{"compound": "the gas-phase protolysis AlH(CH3)2 + N2H4 → AlH(NH2NH)(CH3) + CH4", "method": "PBE0-D3(BJ)//ωB97X-D3(BJ)", "reaction enthalpy at 298 K [kJ/mol]": -101.2}